Simulation summary

Br2 precursor or reactant on an unpassivated cubic TaN (100) surface, distorted, coverage 0.65 per nm², reacted: split into 2 × Br (on Ta), 1 Br-Br bond opened | r²SCAN+rVV10 (remark: the thin slab distorts; the surface is metastable, as it has a lower form) | minimum Br-Ta distance between adsorbate Br and surface Ta: 2.55 angstrom